r²SCAN gives GaInN<sub>2</sub> (Pmc2<sub>1</sub>) (at 600 K) an a-axis lattice thermal conductivity of 37 W/m-K, a lattice thermal conductivity κ<sub>l</sub> in the b direction of 26 W/m-K and a lattice thermal conductivity along the c axis of 30 W/m-K.

r²SCAN gives NbBa<sub>3</sub>F<sub>10</sub> (Cmcm) a net magnetization of 0.07 μ_B/atom.